First-principles data

With DFT-HSE06, we obtain for a neutral missing Ba atom (V_Ba) in tetragonal Al4Ba2CuGa3 (space group No. 115) (30-site supercell, all Δμ = 0 relative to the elemental phases) (remark: doubtful: it includes the strain energy of another functional's geometry) an E_form of 3.40 eV.

Calculations on a neutral Ti vacancy in TiAl2 (space group I41/amd) (24-atom cell, Ti-rich) with WC (remark: doubtful: it includes the strain energy of another functional's geometry) yield an E_form of 2.14 eV.

With MACE-MPA-0+D3(BJ) (machine-learned potential), we obtain for a neutral missing Al atom (V_Al) (site 2 of 3) in tetragonal AlN2Sc (space group No. 99) (48-site supercell, all Δμ = 0 relative to the elemental phases) an E_form of 6.72 eV.

Calculations on a neutral Ti-on-Ta antisite in TiTa2NbMo4 (space group R-3m) (32-atom cell, from the pure elements) with MS-PBEl (remark: doubtful: it includes the strain energy of another functional's geometry) yield an E_form of 0.41 eV.

With DFT-PBEsol, we obtain for a neutral Nb-on-Ta antisite (site 2 of 2) in TaNb2CN2 (space group P3m1) (48-atom cell, from the pure elements) an E_form of -0.05 eV.

Calculations on a neutral S vacancy in Y2TeS (space group P63/mmc) (32-atom cell, from the pure elements) with DFT-PBEsol yield an E_form of 5.02 eV.

Calculations on a neutral Bi-on-Sc antisite defect (Bi_Sc) in rhombohedral BiO3Sc (space group No. 148) (30-site supercell, all Δμ = 0 relative to the elemental phases) with DFT-HSE06 (remark: doubtful: it includes the strain energy of another functional's geometry) yield an E_form of 6.83 eV.

With SevenNet-0 (machine-learned potential), we obtain for a neutral Ti-on-W antisite defect (Ti_W) in orthorhombic B2TiW (space group No. 38) (28-site supercell, all Δμ = 0 relative to the elemental phases) an E_form of -0.79 eV.

With DFT-r2SCAN, we obtain for a neutral Cu-on-S antisite defect (Cu_S) in trigonal CsCu3S2 (space group No. 164) (36-site supercell, all Δμ = 0 relative to the elemental phases) an E_form of 4.76 eV.

Calculations on a neutral Ti vacancy (next to 4 Au and 8 Ti) in Ti4AuAg (space group P4/mmm) (24-atom cell, from the pure elements) with PET-OMat-S (machine-learned potential) yield an E_form of 2.73 eV.

With DFT-PBEsol, we obtain for a neutral C interstitial defect (C_i) in monoclinic FeIr2 (space group No. 15) (Fe-rich environment, 48 atoms per supercell) an E_form of 1.64 eV.

With DFT-PBEsol, we obtain for a neutral native S interstitial (S_i) in monoclinic HgS4Zn3 (space group No. 6) (32-site supercell, all Δμ = 0 relative to the elemental phases) an E_form of 1.78 eV.

With r²SCAN+rVV10, we obtain for a neutral Co-on-Al antisite defect (Co_Al) (site 3 of 3) in tetragonal Al5Co4Pt (space group No. 123) (40-site supercell, all Δμ = 0 relative to the elemental phases) an E_form of 1.38 eV.

With PET-OMat-S (machine-learned potential), we obtain for a neutral missing P atom (V_P) (site 1 of 5) in trigonal Al6As3In2P5 (space group No. 156) (48-site supercell, all Δμ = 0 relative to the elemental phases) an E_form of 3.81 eV.

With BLYP, we obtain for a neutral native Ga interstitial (Ga_i) in tetragonal GaGeIr2La (space group No. 129) (30-site supercell, all Δμ = 0 relative to the elemental phases) (remark: doubtful: it includes the strain energy of another functional's geometry) an E_form of 4.05 eV.

With AM05, we obtain for a neutral Cu-on-Au antisite (next to 1 Cu, 1 Ni and 6 Sn) in Ni2Au3CuSn6 (space group P-3m1) (36-atom cell, from the pure elements) (remark: doubtful: it includes the strain energy of another functional's geometry) an E_form of 0.56 eV.

With DFT (LDA), we obtain for a neutral missing Ni atom (V_Ni) in cubic NiTa3 (space group No. 223) (Ni-rich environment, 32 atoms per supercell) (remark: doubtful: it includes the strain energy of another functional's geometry) an E_form of 3.73 eV.

Calculations on a neutral Co vacancy in VCo2Pt (space group P4/mmm) (32-atom cell, from the pure elements) with r²SCAN+rVV10 (remark: doubtful) yield an E_form of 1.88 eV.

Calculations on a neutral missing In atom (V_In) (site 1 of 2) in trigonal In3O2Sr9 (space group No. 164) (28-site supercell, all Δμ = 0 relative to the elemental phases) with DFT-PBEsol yield an E_form of 1.87 eV.

Calculations on a neutral P-on-S antisite (next to 2 Cu and 2 Pt) in PtCuPS2 (space group Cmc21) (30-atom cell, from the pure elements) with DFT-HSE06 (remark: doubtful: it includes the strain energy of another functional's geometry) yield an E_form of 1.21 eV.

With r²SCAN+SOC, we obtain for a neutral missing N atom (V_N) in trigonal CHf6N2 (space group No. 162) (27-site supercell, all Δμ = 0 relative to the elemental phases) an E_form of 4.50 eV.

With DFT-PBEsol, we obtain for a neutral Sc-on-Zn antisite defect (Sc_Zn) in trigonal CuSc3Si2Zn3 (space group No. 157) (27-site supercell, all Δμ = 0 relative to the elemental phases) an E_form of 0.93 eV.

Calculations on a neutral missing Ag atom (V_Ag) (next to 2 Ag, 9 Al and 1 Cu) in orthorhombic Ag2Al4Cu (space group No. 44) (35-site supercell, all Δμ = 0 relative to the elemental phases) with MACE-MPA-0 (machine-learned potential) yield an E_form of 0.44 eV.

With DFT-r2SCAN, we obtain for a neutral missing Mo atom (V_Mo) (site 3 of 4) in monoclinic Mo7W5 (space group No. 10) (Mo-rich environment, 24 atoms per supercell) an E_form of 3.39 eV.